amorphous Ga-Zn oxide (Ga:Zn = 1:2), O atom (bonded to 4 Zn; 3.38 Å from the defect) at an O vacancy (charge 0; the missing O was bonded to 4 Zn; nearest metals Zn at 1.5 Å, Zn at 1.6 Å, Zn at 1.9 Å, Zn at 2.2 Å and Zn at 3.1 Å) by r2SCAN (remark: not checked against measurements; a learned potential made the glass; with the core hole its sign may differ) => initial-state O 1s core-level binding energy shift relative to the O average in the defect-free film -0.03 eV, initial-state chemical shift of the O 1s XPS binding energy from the same atom's defect-free value 0.09 eV
amorphous Ga-Zn oxide (Ga:Zn = 2:1), O atom (bonded to 2 Ga and 2 Zn; 2.80 Å from the defect) at an O vacancy (charge 0; the missing O was bonded to 2 Ga and 1 Zn; nearest metals Ga at 1.4 Å, Ga at 1.5 Å, Zn at 2.1 Å, Zn at 3.1 Å and Ga at 3.1 Å) by r2SCAN (remark: not checked against measurements; a learned potential made the glass; with the core hole its sign may differ) => initial-state O 1s core-level binding energy shift relative to the O average in the defect-free film 0.18 eV, initial-state chemical shift of the O 1s XPS binding energy from the same atom's defect-free value 0.20 eV
amorphous In-Ga oxide (In:Ga = 1:2), O atom (bonded to 2 Ga; 3.58 Å from the defect) at an O vacancy (charge +2; the missing O was bonded to 2 In and 1 Ga; nearest metals In at 2.2 Å, In at 2.3 Å, Ga at 2.8 Å, Ga at 3.3 Å and Ga at 3.5 Å) by r2SCAN (remark: not checked against measurements; a learned potential made the glass; includes a lasting rearrangement of the glass; without the cell's charged background, about 0.2 eV higher per unit of positive charge; with the core hole its sign may differ) => initial-state O 1s core-level binding energy shift relative to the O average in the defect-free film -1.23 eV, initial-state chemical shift of the O 1s XPS binding energy from the same atom's defect-free value -0.26 eV
amorphous oxide with a metal composition of In:Ga:Zn = 2:3:1, O atom (bonded to 1 In and 3 Ga; to 1 In and 2 Ga without the defect; 3.58 Å from the defect) at an O vacancy holding one H (charge -1; as H on metal; the missing O was bonded to 1 In and 2 Ga; nearest metals In at 1.8 Å, Ga at 1.8 Å, Ga at 2.4 Å, Zn at 2.8 Å and In at 2.9 Å) by r2SCAN (remark: not checked against measurements; a learned potential made the glass; metals trap two of the electrons, and in HSE06 such forms are almost never as stable as charge +1; without the cell's charged background, about 0.2 eV higher per unit of positive charge; with the core hole its sign may differ) => initial-state O 1s core-level binding energy shift relative to the O average in the defect-free film -0.08 eV, initial-state chemical shift of the O 1s XPS binding energy from the same atom's defect-free value -0.02 eV
amorphous oxide with a metal composition of In:Ga:Zn = 1:3:6, O atom (bonded to 1 Ga and 2 Zn; 2.96 Å from the defect) at an O vacancy (charge 0; the missing O was bonded to 1 Ga and 3 Zn; nearest metals Zn at 1.7 Å, Zn at 1.7 Å, Zn at 1.9 Å, Ga at 2.1 Å and Ga at 3.3 Å) by r2SCAN (remark: not checked against measurements; a learned potential made the glass; with the core hole its sign may differ) => initial-state O 1s core-level binding energy shift relative to the O average in the defect-free film -0.37 eV, initial-state chemical shift of the O 1s XPS binding energy from the same atom's defect-free value 0.01 eV
amorphous Ga2O3, O atom (neighbours Ga at 1.87 Å (which has 4 O), Ga at 1.88 Å (4 O), Ga at 1.92 Å (4 O); 2.56 Å from the defect) at an O vacancy holding one H (charge +1; as H on metal; the missing O was bonded to 3 Ga; nearest metals Ga at 1.9 Å, Ga at 2.2 Å, Ga at 2.6 Å, Ga at 2.7 Å and Ga at 2.9 Å) by r2SCAN (remark: not checked against measurements; a learned potential made the glass; without the cell's charged background, about 0.2 eV higher per unit of positive charge; with the core hole its sign may differ) => initial-state O 1s core-level binding energy shift relative to the O average in the defect-free film 0.91 eV, initial-state chemical shift of the O 1s XPS binding energy from the same atom's defect-free value 0.61 eV
amorphous InZnO_x (In/Zn = 2/1), O atom (bonded to 3 In; 3.17 Å from the defect) at two interstitial H from a split H2 (charge 0; as one H on metal and a hydroxyl; the metals nearest to either H are Zn at 1.6 Å, Zn at 1.7 Å, In at 2.6 Å, Zn at 2.6 Å and In at 2.6 Å) by r2SCAN (remark: not checked against measurements; a learned potential made the glass; with the core hole its sign may differ) => initial-state O 1s core-level binding energy shift relative to the O average in the defect-free film -0.23 eV, initial-state chemical shift of the O 1s XPS binding energy from the same atom's defect-free value -0.05 eV
amorphous In-Ga-Zn oxide (In:Ga:Zn = 1:1:2), O atom (neighbours Ga at 1.96 Å (which has 5 O), Zn at 2.08 Å (5 O), In at 2.15 Å (6 O), In at 2.18 Å (5 O)), defect-free, quenched sample 7 by r2SCAN (remark: not checked against measurements; a learned potential made the glass) => initial-state O 1s core-level binding energy shift relative to the O average in the defect-free film -0.25 eV
amorphous In-Ga-Zn oxide (In:Ga:Zn = 3:2:1), O atom (bonded to 2 In and 2 Ga; 3.08 Å from the defect) at an O vacancy holding one H (charge +1; as H on metal; the missing O was bonded to 1 In, 1 Ga and 1 Zn; nearest metals Ga at 1.8 Å, Zn at 1.9 Å, In at 2.3 Å, Ga at 3.2 Å and Ga at 3.5 Å) by r2SCAN (remark: not checked against measurements; a learned potential made the glass; without the cell's charged background, about 0.2 eV higher per unit of positive charge; with the core hole its sign may differ) => initial-state O 1s core-level binding energy shift relative to the O average in the defect-free film 0.56 eV, initial-state chemical shift of the O 1s XPS binding energy from the same atom's defect-free value 0.19 eV
amorphous oxide with a metal composition of In:Ga:Zn = 1:1:4, O atom (bonded to 4 Zn; 3.58 Å from the defect) at an O vacancy (charge +2; the missing O was bonded to 1 In and 2 Zn; nearest metals Zn at 1.9 Å, Zn at 2.2 Å, Zn at 2.6 Å, In at 3.0 Å and In at 3.4 Å) by r2SCAN (remark: not checked against measurements; a learned potential made the glass; without the cell's charged background, about 0.2 eV higher per unit of positive charge; with the core hole its sign may differ) => initial-state O 1s core-level binding energy shift relative to the O average in the defect-free film 0.79 eV, initial-state chemical shift of the O 1s XPS binding energy from the same atom's defect-free value 0.15 eV
amorphous Ga-Zn oxide (Ga:Zn = 5:1), O atom (bonded to 3 Ga; 2.38 Å from the defect) at interstitial H (charge -1; as H on metal; nearest metals Ga at 1.6 Å, Ga at 1.7 Å, Ga at 2.8 Å, Ga at 3.0 Å and Ga at 3.1 Å) by r2SCAN (remark: not checked against measurements; a learned potential made the glass; usually not the lowest form at this charge; without the cell's charged background, about 0.2 eV higher per unit of positive charge; with the core hole its sign may differ) => initial-state O 1s core-level binding energy shift relative to the O average in the defect-free film -0.46 eV, initial-state chemical shift of the O 1s XPS binding energy from the same atom's defect-free value -0.44 eV
amorphous In-Ga-Zn oxide (In:Ga:Zn = 1:3:2), O atom (bonded to 2 Ga and 1 Zn; 3.71 Å from the defect) at an O vacancy with one H 2.2 Å away (charge -1; as H on metal; the missing O was bonded to 3 Ga; the metals nearest to the vacant site are Ga at 1.6 Å, Ga at 1.6 Å, Ga at 2.5 Å, Ga at 3.2 Å and Ga at 3.3 Å) by r2SCAN (remark: not checked against measurements; a learned potential made the glass; metals trap two of the electrons, and in HSE06 such forms are almost never as stable as charge +1; without the cell's charged background, about 0.2 eV higher per unit of positive charge; with the core hole its sign may differ) => initial-state O 1s core-level binding energy shift relative to the O average in the defect-free film 0.43 eV, initial-state chemical shift of the O 1s XPS binding energy from the same atom's defect-free value -0.09 eV
amorphous InGaZnO$_4$, O atom (bonded to 1 Ga and 3 Zn; 3.20 Å from the defect) at an O vacancy with one H 3.5 Å away (charge -1; as H on metal; the missing O was bonded to 3 In and 1 Zn; the metals nearest to the vacant site are Zn at 1.5 Å, Zn at 1.7 Å, Zn at 1.8 Å, Zn at 2.4 Å and Zn at 3.2 Å) by r2SCAN (remark: not checked against measurements; a learned potential made the glass; metals trap two of the electrons, and in HSE06 such forms are almost never as stable as charge +1; includes a lasting rearrangement of the glass; without the cell's charged background, about 0.2 eV higher per unit of positive charge; with the core hole its sign may differ) => initial-state O 1s core-level binding energy shift relative to the O average in the defect-free film 0.35 eV, initial-state chemical shift of the O 1s XPS binding energy from the same atom's defect-free value -0.09 eV
amorphous In-Ga-Zn oxide (In:Ga:Zn = 10:1:1), O atom (bonded to 3 In and 1 Ga; 3.97 Å from the defect) at an O vacancy (charge +2; the missing O was bonded to 2 In and 1 Ga; nearest metals Ga at 1.3 Å, In at 2.4 Å, In at 2.5 Å, Zn at 2.9 Å and In at 3.3 Å) by r2SCAN (remark: not checked against measurements; a learned potential made the glass; includes a lasting rearrangement of the glass; without the cell's charged background, about 0.2 eV higher per unit of positive charge; with the core hole its sign may differ) => initial-state O 1s core-level binding energy shift relative to the O average in the defect-free film 0.31 eV, initial-state chemical shift of the O 1s XPS binding energy from the same atom's defect-free value 0.16 eV
amorphous oxide with a metal composition of In:Ga:Zn = 2:1:3, O atom (bonded to 1 In, 1 Ga and 2 Zn; 2.53 Å from the defect) at interstitial H (charge -1; as H on metal; nearest metals Zn at 1.7 Å, Ga at 1.8 Å, In at 2.6 Å, Ga at 3.0 Å and Zn at 3.0 Å) by r2SCAN (remark: not checked against measurements; a learned potential made the glass; usually not the lowest form at this charge; without the cell's charged background, about 0.2 eV higher per unit of positive charge; with the core hole its sign may differ) => initial-state O 1s core-level binding energy shift relative to the O average in the defect-free film -0.09 eV, initial-state chemical shift of the O 1s XPS binding energy from the same atom's defect-free value -0.20 eV
amorphous InZnO_x (In/Zn = 1/2), O atom (bonded to 1 In and 3 Zn; 3.08 Å from the defect) at an O vacancy holding one H (charge -1; as H on metal; the missing O was bonded to 3 In and 1 Zn; nearest metals In at 2.2 Å, In at 2.2 Å, Zn at 2.3 Å, In at 2.3 Å and In at 3.1 Å) by r2SCAN (remark: not checked against measurements; a learned potential made the glass; it may ionize in a larger cell; metals trap two of the electrons, and in HSE06 such forms are almost never as stable as charge +1; without the cell's charged background, about 0.2 eV higher per unit of positive charge; with the core hole its sign may differ) => initial-state O 1s core-level binding energy shift relative to the O average in the defect-free film 0.15 eV, initial-state chemical shift of the O 1s XPS binding energy from the same atom's defect-free value 0.00 eV
amorphous InGaO_x (In/Ga = 3/1), O atom (bonded to 3 In and 1 Ga; 2.88 Å from the defect) at an O vacancy holding two H (charge +2; as one H on metal and a hydroxyl; the missing O was bonded to 2 In and 2 Ga; nearest metals Ga at 1.8 Å, In at 2.4 Å, Ga at 2.4 Å, In at 2.4 Å and Ga at 3.4 Å) by r2SCAN (remark: not checked against measurements; a learned potential made the glass; without the cell's charged background, about 0.2 eV higher per unit of positive charge; with the core hole its sign may differ) => initial-state O 1s core-level binding energy shift relative to the O average in the defect-free film 0.31 eV, initial-state chemical shift of the O 1s XPS binding energy from the same atom's defect-free value -0.10 eV
amorphous InGaO_x (In/Ga = 1/1), O atom (bonded to 2 In and 1 Ga; 3.75 Å from the defect) at an O vacancy (charge +2; the missing O was bonded to 3 In and 1 Ga; nearest metals In at 2.1 Å, Ga at 2.2 Å, In at 2.3 Å, In at 2.6 Å and Ga at 3.4 Å) by r2SCAN (remark: not checked against measurements; a learned potential made the glass; without the cell's charged background, about 0.2 eV higher per unit of positive charge; with the core hole its sign may differ) => initial-state O 1s core-level binding energy shift relative to the O average in the defect-free film -0.20 eV, initial-state chemical shift of the O 1s XPS binding energy from the same atom's defect-free value 0.04 eV
amorphous In-Ga-Zn oxide (In:Ga:Zn = 3:1:1), O atom (bonded to 2 In and 2 Zn; 2.85 Å from the defect) at an O vacancy (charge 0; the missing O was bonded to 1 In and 2 Ga; nearest metals In at 1.5 Å, Ga at 1.6 Å, Ga at 2.4 Å, Zn at 2.7 Å and In at 3.4 Å) by r2SCAN (remark: not checked against measurements; a learned potential made the glass; with the core hole its sign may differ) => initial-state O 1s core-level binding energy shift relative to the O average in the defect-free film 0.64 eV, initial-state chemical shift of the O 1s XPS binding energy from the same atom's defect-free value 0.11 eV
amorphous InZnO_x (In/Zn = 5/1), O atom (bonded to 4 In; 3.41 Å from the defect) at interstitial H (charge -1; as a hydroxyl; nearest metals Zn at 2.5 Å, In at 2.6 Å, In at 2.6 Å, In at 2.7 Å and In at 3.1 Å) by r2SCAN (remark: not checked against measurements; a learned potential made the glass; it may ionize in a larger cell; metals trap two of the electrons, and in HSE06 such forms are almost never as stable as charge +1; includes a lasting rearrangement of the glass; without the cell's charged background, about 0.2 eV higher per unit of positive charge; with the core hole its sign may differ) => initial-state O 1s core-level binding energy shift relative to the O average in the defect-free film 0.09 eV, initial-state chemical shift of the O 1s XPS binding energy from the same atom's defect-free value 0.14 eV
amorphous InZnO_x (In/Zn = 1/5), O atom (bonded to 4 Zn; 3.59 Å from the defect) at interstitial H (charge +1; as a hydroxyl; nearest metals Zn at 2.4 Å, Zn at 2.4 Å, Zn at 2.5 Å, Zn at 2.6 Å and Zn at 2.7 Å) by r2SCAN (remark: not checked against measurements; a learned potential made the glass; includes a lasting rearrangement of the glass; without the cell's charged background, about 0.2 eV higher per unit of positive charge; with the core hole its sign may differ) => initial-state O 1s core-level binding energy shift relative to the O average in the defect-free film -0.06 eV, initial-state chemical shift of the O 1s XPS binding energy from the same atom's defect-free value -0.06 eV
amorphous InZnO_x (In/Zn = 1/3), O atom (bonded to 1 In and 3 Zn; 3.13 Å from the defect) at an O vacancy (charge 0; the missing O was bonded to 2 In and 1 Zn; nearest metals Zn at 1.2 Å, In at 1.9 Å, In at 2.1 Å, Zn at 3.2 Å and Zn at 3.4 Å) by r2SCAN (remark: not checked against measurements; a learned potential made the glass; with the core hole its sign may differ) => initial-state O 1s core-level binding energy shift relative to the O average in the defect-free film 0.04 eV, initial-state chemical shift of the O 1s XPS binding energy from the same atom's defect-free value 0.15 eV
amorphous oxide with a metal composition of In:Ga:Zn = 4:2:3, O atom (bonded to 1 In, 1 Ga and 2 Zn; 2.97 Å from the defect) at an O vacancy (charge 0; the missing O was bonded to 1 In, 1 Ga and 1 Zn; nearest metals Ga at 1.7 Å, Zn at 1.9 Å, In at 2.4 Å, Zn at 3.0 Å and Zn at 3.5 Å) by r2SCAN (remark: not checked against measurements; a learned potential made the glass; with the core hole its sign may differ) => initial-state O 1s core-level binding energy shift relative to the O average in the defect-free film -0.46 eV, initial-state chemical shift of the O 1s XPS binding energy from the same atom's defect-free value 0.12 eV
amorphous oxide with a metal composition of In:Ga:Zn = 2:1:2, O atom (bonded to 2 In and 2 Zn; 3.07 Å from the defect) at an O vacancy holding one H (charge -1; as H on metal; the missing O was bonded to 1 Ga and 3 Zn; nearest metals Zn at 1.7 Å, Ga at 2.1 Å, Zn at 2.5 Å, Zn at 2.8 Å and In at 2.8 Å) by r2SCAN (remark: not checked against measurements; a learned potential made the glass; it may ionize in a larger cell; metals trap two of the electrons, and in HSE06 such forms are almost never as stable as charge +1; without the cell's charged background, about 0.2 eV higher per unit of positive charge; with the core hole its sign may differ) => initial-state O 1s core-level binding energy shift relative to the O average in the defect-free film -0.54 eV, initial-state chemical shift of the O 1s XPS binding energy from the same atom's defect-free value 0.09 eV
amorphous oxide with a metal composition of In:Ga:Zn = 1:2:1, O atom (bonded to 2 In, 1 Ga and 1 Zn; 2.87 Å from the defect) at interstitial H (charge -1; as H on metal; nearest metals Ga at 1.6 Å, Zn at 2.1 Å, In at 2.8 Å, Zn at 3.0 Å and Zn at 3.2 Å) by r2SCAN (remark: not checked against measurements; a learned potential made the glass; usually not the lowest form at this charge; without the cell's charged background, about 0.2 eV higher per unit of positive charge; with the core hole its sign may differ) => initial-state O 1s core-level binding energy shift relative to the O average in the defect-free film -0.30 eV, initial-state chemical shift of the O 1s XPS binding energy from the same atom's defect-free value -0.06 eV
amorphous InGaO_x (In/Ga = 2/1), O atom (neighbours In at 2.08 Å (which has 5 O), In at 2.15 Å (5 O), In at 2.24 Å (6 O)), defect-free, melt-quenched sample 4 by r2SCAN (remark: not checked against measurements; a learned potential made the glass) => initial-state O 1s core-level binding energy shift relative to the O average in the defect-free film -0.30 eV
amorphous GaZnO_x (Ga/Zn = 1/1), O atom (bonded to 1 Ga and 2 Zn; 1.73 Å from the defect) at interstitial H (charge +1; as a hydroxyl; nearest metals Ga at 2.4 Å, Ga at 2.5 Å, Zn at 2.8 Å, Zn at 2.8 Å and Ga at 3.0 Å) by r2SCAN (remark: not checked against measurements; a learned potential made the glass; without the cell's charged background, about 0.2 eV higher per unit of positive charge; with the core hole its sign may differ) => initial-state O 1s core-level binding energy shift relative to the O average in the defect-free film 0.11 eV, initial-state chemical shift of the O 1s XPS binding energy from the same atom's defect-free value 0.67 eV
amorphous InGaO_x (In/Ga = 1/5), O atom (bonded to 3 Ga; 2.77 Å from the defect) at an O vacancy holding two H (charge 0; as two H on metals; the missing O was bonded to 3 Ga; nearest metals Ga at 1.9 Å, Ga at 2.0 Å, Ga at 2.1 Å, Ga at 3.7 Å and Ga at 3.9 Å) by r2SCAN (remark: not checked against measurements; a learned potential made the glass; with the core hole its sign may differ) => initial-state O 1s core-level binding energy shift relative to the O average in the defect-free film 0.09 eV, initial-state chemical shift of the O 1s XPS binding energy from the same atom's defect-free value 0.08 eV
amorphous oxide with a metal composition of In:Ga:Zn = 1:4:1, O atom (neighbours Ga at 1.86 Å (which has 4 O), Ga at 1.94 Å (5 O), Zn at 2.05 Å (4 O), Zn at 2.17 Å (4 O); 2.48 Å from the defect) at an O vacancy holding one H (charge -1; as H on metal; the missing O was bonded to 3 Ga and 1 Zn; nearest metals Ga at 1.5 Å, Ga at 1.8 Å, Zn at 2.2 Å, Ga at 2.4 Å and Zn at 3.4 Å) by r2SCAN (remark: not checked against measurements; a learned potential made the glass; it may ionize in a larger cell; metals trap two of the electrons, and in HSE06 such forms are almost never as stable as charge +1; without the cell's charged background, about 0.2 eV higher per unit of positive charge; with the core hole its sign may differ) => initial-state O 1s core-level binding energy shift relative to the O average in the defect-free film -0.07 eV, initial-state chemical shift of the O 1s XPS binding energy from the same atom's defect-free value -0.60 eV
amorphous In$_2$O$_3$, O atom (bonded to 4 In; 3.03 Å from the defect) at interstitial H (charge -1; as a hydroxyl; nearest metals In at 2.5 Å, In at 2.7 Å, In at 2.8 Å, In at 2.9 Å and In at 2.9 Å) by r2SCAN (remark: not checked against measurements; a learned potential made the glass; it may ionize in a larger cell; metals trap two of the electrons, and in HSE06 such forms are almost never as stable as charge +1; includes a lasting rearrangement of the glass; without the cell's charged background, about 0.2 eV higher per unit of positive charge; with the core hole its sign may differ) => initial-state O 1s core-level binding energy shift relative to the O average in the defect-free film 0.49 eV, initial-state chemical shift of the O 1s XPS binding energy from the same atom's defect-free value 0.22 eV
amorphous oxide with a metal composition of In:Ga:Zn = 5:1:3, O atom (bonded to 2 In, 1 Ga and 1 Zn; 3.73 Å from the defect) at interstitial H (charge -1; as a hydroxyl; nearest metals In at 2.5 Å, In at 2.6 Å, In at 2.6 Å, Ga at 2.7 Å and Zn at 3.0 Å) by r2SCAN (remark: not checked against measurements; a learned potential made the glass; it may ionize in a larger cell; metals trap two of the electrons, and in HSE06 such forms are almost never as stable as charge +1; without the cell's charged background, about 0.2 eV higher per unit of positive charge; with the core hole its sign may differ) => initial-state O 1s core-level binding energy shift relative to the O average in the defect-free film 0.12 eV, initial-state chemical shift of the O 1s XPS binding energy from the same atom's defect-free value 0.10 eV